We ran r2SCAN+rVV10 on TlBiSe2 [R-3m] (remark: without LO-TO splitting) and found that its top optical phonon is 150 cm⁻¹.
When chalcopyrite MgSiN2 [No. 122] is calculated with r2SCAN meta-GGA (remark: signs depend on the cell's orientation), the ions' part of the Pockels coefficient (r63) is 1.09 pm/V and the ions' part of the Pockels coefficient (r41) is 0.54 pm/V.